Crystal, Space group, Case, Theory, Margin from the conduction edge up to the lowest empty d level by G0W0 from r2SCAN [eV]
orthorhombic CrVO4, Cmcm, start: r²SCAN, spin-polarised G₀W₀@r2SCAN, 0.00